crystal	system	theory	calculated VBM–CBM gap [eV]
Ti₂SiGe	(010) thin film, about 7 Å thick (on the ordered crystal's own axes), with Pt for the outermost Ge	LDA	0.00